DFT results

Task: estimate the HSEsol result for orthorhombic Sc4Sb3Se (Cmmm, #65).
Answer: D(E) averaged from about 0.4 eV below to about 0.4 eV above E_F 0.258 states/eV per atom

Task: estimate the r2SCAN meta-GGA result for the (010) surface of Ag3Cu4 (Cm) (5.5 Å film).
Answer: computed band gap E_g 0.00 eV

Task: estimate the r2SCAN+SOC result for the neutral Ba vacancy (V_{Ba}) (13-fold site) in triclinic Ba5Bi2P (P-1, #2) (32-atom supercell).
Answer: D(E) averaged from about 0.4 eV below to about 0.4 eV above E_F 0.384 states/eV per atom

Task: estimate the r2SCAN meta-GGA result for a Mo-on-Ta substitution (Mo_{Ta}) in tetragonal KNaLaTaO5 (P4/nmm, #129) (1 out of 4) (remark: doubtful: two programs disagree under PBEsol).
Answer: maximum local spin moment 0.516 μ_B

Q: What does PBEsol+SOC give for the (100) surface of tetragonal NpAs2 (P4/nmm, #129) (7.8 Å slab)?
A: The D(E) averaged from about 0.2 eV below to about 0.2 eV above E_F is 1.757 states/eV per atom, the maximum local spin moment is 3.130 μ_B and the maximum absolute m_orb over all atomic sites is 3.394 μ_B.

Task: estimate the DFT-LDA result for neutral antisite K on the Na sublattice (K_{Na}) (site 2 of 2) in rhombohedral KNa2AsI6 (R3, #146) (40-atom cell, chemical potentials of the pure elements) (remark: doubtful: it includes the strain energy of another functional's geometry).
Answer: defect formation enthalpy ΔH_f -0.58 eV

Q: What does sX-LDA give for Sr2InSn (P21/m)?
A: The computed band gap E_g is 0.00 eV.

Q: What does r2SCAN meta-GGA give for tetragonal PbCd2HgSe4 (I-42m, #121)?
A: The volume is 31.6 Å³ per atom.